PBEsol predicts that a (010) slab of Ti3CrN4 (C2/m) (5.9 Å film) has a surface energy of 2.8 J/m2.
PET-OMat-S (machine-learned potential) predicts that the (100) surface of GaAlP2 (P-4m2) (13.6 Å film) has a surface energy of 0.8 J/m2.
r2SCAN gives a (10-10) slab of WN (tungsten mononitride) (P63mc) (5.1 Å film) (remark: doubtful: it includes the strain energy of another functional's geometry) a surface energy of 1.2 J/m2.
PBE predicts that a (10-10) slab of RhCo (R-3m) (5.3 Å film) has a surface energy of 2.2 J/m2.